C3H5N3O8 (space group Cmc2_1), (001) biaxial strain, ε = -1%
functional: rVV10
calculated bandgap: 3.4 eV

Rb2TlTb3S6 (space group C2/m), at 0.5 GPa
functional: r²SCAN
calculated bandgap: 1.3 eV

Ta5WCo4 (space group P4/mmm)
functional: HISS
calculated bandgap: 0.0 eV

carbon diselenide (CSe2) (space group Cmce), P = 3 GPa
functional: GAM
calculated bandgap: 1.5 eV

silver pyrosilicate (Ag6Si2O7) (space group P2/c)
functional: HSE
remark: doubtful: the cell may not be fully relaxed
calculated bandgap: 1.4 eV

MnAlB (space group Cmmm)
functional: HSE
calculated bandgap: 0.0 eV

Cd2Zn3Te2O3 (space group P1), on the lattice of Mg2Zn3Te2O3
functional: DD-r2SCANH
calculated bandgap: 1.1 eV

Pb5S2Se2Te (space group C2/m)
functional: SOGGA
calculated bandgap: 0.3 eV